First-principles data

Task: estimate the HSE06 on r²SCAN geometries result for heavily B-doped 4H-SiC (P6_3mc) with 6.25% substitution on the Si sublattice (3.0×10²¹ cm⁻³) (periodic neutral impurity centers of 3m symmetry, hexagonal site with a first shell of 4 C, pristine r2SCAN lattice vectors, non-SOC calculation) (remark: not checked against measurements; another form is close in energy, and other methods may prefer it).
Answer: Fermi level depth below the valence band maximum (undoped host, rigid-band approximation, same hole concentration) 0.347 eV and Fermi-level density of states N(E_F) for the same number of holes in rigid host bands 1.4e+22 per eV per cm³

Task: estimate the r²SCAN+rVV10 result for one Mn atom on free-standing monolayer 1H-MoTe2 with one Mo vacancy (where it lands) (remark: this method missed its lab check).
Answer: out-of-plane distance from the center plane of the sheet 3.24 Å

Q: What does r²SCAN+rVV10 give for Be-substituted Pbca Hf0.5Zr0.5O2 (antipolar orthorhombic), Be/(all cations) = 9.38%, compensating O vacancy site fraction = 4.69% (0 GPa, Zr15Hf14Be3O61 quasirandom supercell, single configuration)?
A: The volume per cation is 33.22 Å³.

Q: What does rev-vdW-DF2 give for the surface reaction cyclo[C(CHCH)CHCHCHCH](ads) → cyclo[C(CHC)CHCHCHCH](ads) + H(ads) on Ru(0001) (remark: not checked against measurements)?
A: The ΔE_rxn (species adsorbed separately) is -0.24 eV.

Task: estimate the scalar-relativistic MP2 result for an isolated system of one neutral beryllium atom and one neutral technetium atom (ΔE = E_pair − ΣE_atom, lowest electronic state identified) (remark: not checked against measurements).
Answer: interatomic potential at 1.4 Å 4.130 eV, interatomic potential at 1.5 Å 2.270 eV, interatomic potential at 1.6 Å 1.172 eV and interatomic potential at 1.8 Å 0.361 eV

Task: estimate the DD-RSH-CAM result for the point defect Cd(Si) in sinoite (Si2ON2) (remark: the carriers may be the host's own; a charge may not be stable; the host's gap may be too wide).
Answer: charge-state transition level (4+/2+) referenced to the VBM 0.94 eV and charge-state transition level (4+/2+) under the CBM 7.17 eV

Q: What does DFT-r2SCAN give for a Zn atom (bonded to 5 O; 3.81 Å from the defect) at an O vacancy holding one H (charge -1; as H on metal; the missing O was bonded to 2 Ga and 1 Zn; nearest metals Ga at 1.8 Å, Zn at 2.0 Å, Ga at 2.4 Å, Zn at 2.5 Å and Zn at 3.1 Å) in amorphous phase of In-Ga-Zn-O with 1:3:6 cation stoichiometry (remark: such values missed their lab check; a learned potential made the glass; it may ionize in a larger cell; metals trap two of the electrons, and in HSE06 such forms are almost never as stable as charge +1)?
A: The ⁶⁷Zn quadrupolar coupling constant C_Q is 20.1 MHz and the quadrupolar asymmetry parameter η_Q is 0.80.

Task: estimate the r²SCAN ΔSCF on r²SCAN+rVV10 geometries result for a surface W atom (bonded to 10 W, and to C and Ru of the adsorbate; 0.1 Å above the adsorbate-free surface's top heavy atom) beside the adsorbed product of the step Ru(dmbd)(CO)3 → Ru(dmbd)(CO)2* + CO* (dmbd = 2,3-dimethylbutadiene) on bare W(110) slab (surface coverage 0.88 nm⁻²) (remark: its lab check passed, but had no case like this; the product may have lower forms).
Answer: W 4f7/2 BE (vs. E_F, one-point calibration to experiment) 31.25 eV, W 4f7/2 chemical shift referenced to the substrate's own W 4f7/2 line -0.14 eV, initial-state component of the W 4f7/2 binding energy shift with respect to the substrate line -0.10 eV and W 4f7/2 final-state shift vs. the substrate line -0.04 eV

Task: estimate the harmonic transition-state theory on r²SCAN+rVV10//rev-vdW-DF2 result for the reaction Ti(N(CH3)2)2Cl* + AlH(CH3)2Cl* → TiH(N(CH3)2)2Cl* + Al(CH3)2Cl* on Al-terminated γ-TiAl(110) (remark: the same calculation in rev-vdW-DF2 missed its lab check on barriers; a bond is so stretched that an adsorbate may be little more than its pieces; the barrier may be far too high, as the path may not begin at the reactant's lowest pose; the slab's lower magnetic state isn't used).
Answer: log10 of the forward rate constant in site⁻¹ s⁻¹ at 200 °C and unit coverages 0.7, log10 of the forward rate constant in site⁻¹ s⁻¹ at 300 °C and unit coverages 2.7 and log10 of the forward rate constant in site⁻¹ s⁻¹ at 400 °C and unit coverages 4.1

Task: estimate the LAK on r²SCAN geometries result for an In atom (bonded to 6 O; 3.36 Å from the defect) at an O vacancy (charge +2; the missing O was bonded to 3 In and 1 Ga; nearest metals In at 2.3 Å, In at 2.3 Å, Ga at 2.5 Å, In at 2.6 Å and In at 3.4 Å) in amorphous In-Ga-Zn oxide (In:Ga:Zn = 5:1:3) (remark: such values missed their lab check, which had only other elements; a learned potential made the glass).
Answer: quadrupole coupling constant C_Q of ¹¹⁵In 248 MHz

Task: estimate the ωB97M-V//ωB97X-D3(BJ) result for the unimolecular decomposition WF3(OH)⁻ → F + WF2(OH)⁻ in vacuum (remark: not checked against measurements).
Answer: 0 K dissociation energy 6.03 eV

Q: What does r²SCAN+rVV10 give for Zr-doped wurtzite GaN with Zr on 6.25% of cation sites and charge-compensating vacancies on 2.08% of cation sites (σ = 0, Ga44Zr3N48 SQS (one configuration), homogeneous P reversal, wurtzite → h-BN-like → inverted wurtzite)?
A: The transition-state cell volume normalised by the number of cation sites is 22.67 Å³, the c/a at the transition state is 1.427 and the calculated bandgap (at the transition state) is 1.8 eV.

Task: estimate the harmonic transition-state theory on optB88-vdW//rev-vdW-DF2 result for *PFO → *PO + *F over Rh(211) (remark: the same calculation in rev-vdW-DF2 missed its lab check on barriers).
Answer: log₁₀ of the forward rate constant k_f (s⁻¹) at 200 °C 5.4, log₁₀ of the forward rate constant k_f (s⁻¹) at 300 °C 6.7, log₁₀ of the forward rate constant k_f (s⁻¹) at 400 °C 7.6 and lg(k_rev/s⁻¹) at 300 °C, site-normalised, unit coverages 3.7

Q: What does rev-vdW-DF2 give for CH3CH(CH3)NC(CH3)NC(CH3)CH3 on the Co/Si-terminated (100) surface of CoSi?
A: The d(C_ads–Si_surf), shortest is 2.00 Å, the d(N_ads–Co_surf), shortest is 1.91 Å, the d(N_ads–Si_surf), shortest is 1.86 Å, the d(H_ads–Co_surf), shortest is 1.76 Å, the maximum C-C bond length within the adsorbate is 1.53 Å and the longest C-N bond length in the adsorbate is 1.49 Å.

Task: estimate the DD-RSH-CAM result for the point defect La(Ga) in cubic GaSb.
Answer: distance between La and its nearest neighbor Sb in the +2 charge state 3.09 Å, off-centre displacement of the La atom at charge +2 1.40 Å, distance between La and its nearest neighbor Sb in the 0 charge state 2.97 Å and off-centre displacement of the La atom at charge 0 1.69 Å

Task: estimate the PBE0-D3(BJ)//ωB97X-D3(BJ) result for gaseous Ir(CO)(CNMe) (name: carbonyl(methyl isocyanide)iridium) (remark: not checked against measurements).
Answer: IE_v 7.38 eV, EA (adiabatic) 1.46 eV and anion VDE 2.37 eV

Task: estimate the HSE06-D3(BJ)//r²SCAN+rVV10 result for the reaction O-[C3H9Si]* + Mo(NtBu)2(NMe2)2 → O-Mo(NtBu)2(NMe2)* + [C3H9Si]NMe2 (Mo(NtBu)2(NMe2)2 = bis(tert-butylimido)bis(dimethylamido)molybdenum) at a full inhibitor layer of (dimethylamino)trimethylsilane (bound by SiMe3(NMe2) + H* → SiC3H9* + C2H7N; 2.7 per nm²) on amorphous Al2O3 with 7.2×10¹⁴ OH/cm² (in-plane cell area 1.11 nm²) (remark: not checked against measurements; one patch of a glass that a learned potential made; the slab has a lower form).
Answer: E_TS − E(separated reactants) 1.42 eV, ΔE_rxn (separated reactants → adsorbed products) 0.57 eV and E(separated products) − E(separated reactants) 0.81 eV

Task: estimate the DFT-r2SCAN result for interstitial H next to interstitial O in HfZrO4 (Pc) (polar orthorhombic phase, Hf and Zr in alternate (001) planes, charge -3) (remark: such values missed their lab check).
Answer: initial-state shift in O 1s core-electron binding energy (ΔCEBE) from its perfect-crystal value, for a single atom 2.9 Å from the defect center -0.71 eV, initial-state shift in O 1s core-electron binding energy (ΔCEBE) from its perfect-crystal value, for a single atom 3.2 Å from the defect center -0.61 eV, initial-state ΔE_B(O 1s), defective minus perfect crystal, for a single atom 3.5 Å from the defect centre (lower signed value of 2 site types there) -0.56 eV, initial-state O 1s core-level binding energy shift relative to the pristine crystal for an atom 3.5 Å from the defect center (higher value of 2 inequivalent site types at that distance) -0.20 eV, initial-state shift in O 1s core-electron binding energy (ΔCEBE) from its perfect-crystal value, for a single atom 3.7 Å from the defect center -0.36 eV and initial-state shift in O 1s core-electron binding energy (ΔCEBE) from its perfect-crystal value, for a single atom 3.9 Å from the defect center -0.38 eV

Q: What does ωB97X-D3(BJ) give for the bimolecular oxidative-addition reaction between Ru(CO)4(g) and Si2H6(g) producing Ru(SiH3)2(CO)4(g)?
A: The S(TS) − S(separated reactants) at 298 K and 1 bar on the singlet spin surface is -176.0 J/(mol K) and the ZPE(TS) − ΣZPE(isolated reactants) for the singlet path is 5.9 kJ/mol.

Q: What does transition-state theory on ωB97M-V//r²SCAN+rVV10 give for the reaction SiHCl(g) + H* → SiH2Cl* (insertion in a surface bond) at a surface Si atom on H-covered (0001) surface of 4H-SiC (in-plane supercell area 0.98 nm²) (remark: not checked against measurements)?
A: The log10 of the gas-surface reaction rate in s⁻¹ per free site at a reactant gas pressure of 1 Torr and 1100 °C is 1.8, the log10 of the gas-surface reaction rate in s⁻¹ per free site at a reactant gas pressure of 1 Torr and 1350 °C is 1.9 and the log10 of the gas-surface reaction rate in s⁻¹ per free site at a reactant gas pressure of 1 Torr and 1600 °C is 2.0.

Task: estimate the DFT-r2SCAN result for C on Si's site in beta-Si3N4 (P63/m) (neutral).
Answer: on-site force constant of C along the softest direction 24.1 eV/Å², C self-force constant in the principal direction of intermediate stiffness 26.1 eV/Å² and maximum principal value of the onsite force-constant tensor Φ_ii of the carbon atom 27.2 eV/Å²

Task: estimate the rev-vdW-DF2 result for adsorbed Si3H8 + adsorbed F → adsorbed SiH3SiH2SiH2 + adsorbed HF on Ru/Si-terminated CsCl-type RuSi(110) (remark: not checked against measurements; an adsorbate has partly split).
Answer: ΔE_rxn (species adsorbed separately) 1.01 eV

Task: estimate the rev-vdW-DF2 result for CHCCH adsorbed on the N-terminated (10-11) surface of ε-TaN.
Answer: d(C_ads–Ta_surf), shortest 2.20 Å, d(C_ads–N_surf), shortest 1.47 Å, adsorbate C–H bond length 1.10 Å and maximum C-C bond length within the adsorbate 1.46 Å

Q: What does DFT-HSE06 give for the point defect N(i) in monoclinic ZrO2 (charge state 0, total spin 1/2, approximate point group C1) (remark: this charge is never the stable one)?
A: The sum of N atomic spin populations is 0.70 electrons, the sum of O atomic spin populations is 0.31 electrons and the sum of Zr atomic spin populations is -0.01 electrons.